Computed values

- PtPdY3La2 (space group P-1): DFT (PBEsol) average nearest-neighbor distance around Pd (CN = 7) 2.946 Å